Calculated properties

| formula | system | functional | remark | result |
|---|---|---|---|---|
| amorphous In-Zn oxide (In:Zn = 2:1) | In atom (bonded to 6 O; 3.84 Å from the defect) at interstitial H (charge +1; as a hydroxyl; nearest metals Zn at 2.3 Å, In at 2.6 Å, In at 2.7 Å, In at 2.7 Å and In at 2.8 Å) | HSE06 on r2SCAN geometries | such values missed their lab check, which had only other elements; a learned potential made the glass; the structure isn't a minimum in HSE06 | indium-115 quadrupolar coupling C_Q -184 MHz |
| amorphous In-Ga oxide (In:Ga = 2:1) | In atom (bonded to 6 O; 3.40 Å from the defect) at interstitial H (charge +1; as a hydroxyl; nearest metals In at 2.5 Å, Ga at 2.6 Å, In at 2.6 Å, Ga at 2.8 Å and In at 2.8 Å) | r²SCAN | such values missed their lab check, which had only other elements; a learned potential made the glass | indium-115 quadrupolar coupling C_Q -199 MHz; asymmetry η_Q of the quadrupole coupling tensor 0.58 |